Calculated properties

Task: estimate the transition-state theory on optB88-vdW//r²SCAN+rVV10 result for the reaction [CH3O3S]* + MoO2Cl2 → Cl* + [CH3O3S]MoO2Cl at a full inhibitor layer of methanesulfonic acid (bound by MeSO3H + OH* → CH3SO3* + H2O; 3.4 per nm²), less one molecule per cell, on amorphous SiO2 surface bearing 4.1 OH groups per nm² (10 Pa gas pressure, 1.45 nm² cell) (remark: not checked against measurements; one patch of a glass that a learned potential made; the slab has a lower form; with estimated vibrations).
Answer: log10 of the site-normalised net rate (s⁻¹) at 250 °C, parallel reactions not considered -8.2, log10 of the site-normalised net rate (s⁻¹) at 400 °C, parallel reactions not considered -6.6 and log10 of the site-normalised net rate (s⁻¹) at 550 °C, parallel reactions not considered -5.6

Task: estimate the transition-state theory on rev-vdW-DF2//r²SCAN+rVV10 result for the reaction Ru(C6H6)(chd) → Ru(chd)* + C6H6* (Ru(C6H6)(chd) = (benzene)(1,3-cyclohexadiene)ruthenium) at a full inhibitor layer of butanethiol (bound by BuSH → C4H9S* + ½ H2; 5.7 per nm²), less one molecule per cell, on Ru (0001), bare (10 Pa gas pressure, 1.57 nm² cell) (remark: not checked against measurements; a structure isn't fully relaxed; an upper limit; from a constrained structure, not a true saddle; the final products' energy is unknown; the true top may be higher; with estimated vibrations).
Answer: log10 of the site-normalised net rate (s⁻¹) at 150 °C, parallel reactions not considered -21.0, log10 of the site-normalised net rate (s⁻¹) at 250 °C, parallel reactions not considered -17.4 and log10 of the site-normalised net rate (s⁻¹) at 350 °C, parallel reactions not considered -14.9